With r2SCAN+rVV10, we obtain for C₁₇H₁₈O₂ (space group P2₁) a n(C 2p) per atom summed over filled states of 2.8, an occupied C 2p band center relative to the valence band maximum of -4.47 eV, a n(H 1s) per atom summed over filled states of 0.7, an occupied H 1s band center relative to the valence band maximum of -4.97 eV, a n(O 2p) per atom summed over filled states of 4.6 and an occupied O 2p band center relative to the valence band maximum of -3.24 eV.

Calculations on Na₄Ag (space group I4₁/a) with r²SCAN yield a n(Ag 4d) per atom summed over filled states of 10 and a band center ε_4d − EF of occupied Ag states of -4.74 eV.

Calculations on Au₉In₄ (space group P4̄3m) with r²SCAN yield a n(Au 5d) per atom summed over filled states of 9.7, a band center ε_5d − EF of occupied Au states of -4.88 eV, a n(In 5s) per atom summed over filled states of 1.3, a band center ε_5s − EF of occupied In states of -6.13 eV, a n(In 5p) per atom summed over filled states of 2.3 and a band center ε_5p − EF of occupied In states of -4.18 eV.

With r²SCAN, we obtain for YPd₂B₂C (space group I4/mmm) a n(Y 4d) per atom summed over filled states of 1.8, a band center ε_4d − EF of occupied Y states of -3.58 eV, a n(Pd 4d) per atom summed over filled states of 9.1, a band center ε_4d − EF of occupied Pd states of -4.21 eV, a n(B 2p) per atom summed over filled states of 2.5 and a band center ε_2p − EF of occupied B states of -5.18 eV.

With r²SCAN, we obtain for LaIrSi (space group P2₁3) a n(Si 3p) per atom summed over filled states of 2.8 and a band center ε_3p − EF of occupied Si states of -3.22 eV.

With r²SCAN, we obtain for TiNb6V (space group Cmmm) a n(Ti 3d) per atom summed over filled states of 2.8, a band center ε_3d − EF of occupied Ti states of -1.33 eV, a n(Nb 4d) per atom summed over filled states of 4.3, a band center ε_4d − EF of occupied Nb states of -1.73 eV, a n(V 3d) per atom summed over filled states of 3.8 and a band center ε_3d − EF of occupied V states of -1.47 eV.

With r2SCAN+rVV10, we obtain for K₂H₂Po (space group C2/c) a n(K 3p) per atom summed over filled states of 6.0, an occupied K 3p band center relative to the valence band maximum of -13.66 eV, a n(H 1s) per atom summed over filled states of 1.0, an occupied H 1s band center relative to the valence band maximum of -6.82 eV, a n(Po 6p) per atom summed over filled states of 5.3 and an occupied Po 6p band center relative to the valence band maximum of -0.23 eV.

Calculations on TiTaMoMn (space group F4̄3m) with r²SCAN yield a n(Mn 3d) per atom summed over filled states of 5.7 and a band center ε_3d − EF of occupied Mn states of -2.24 eV.